First-principles data

At the DFT-r2SCAN level, Sr2OsN2 (C2/m) shows an E_form of -0.5 eV/atom.
According to DFT-r2SCAN, MgZr2Ge2 (P4/mbm) has an E_form of -0.7 eV/atom.